First-principles data

Ba3Al2Si3 (No. 189) by r²SCAN → net spin moment 0.0 μB/atom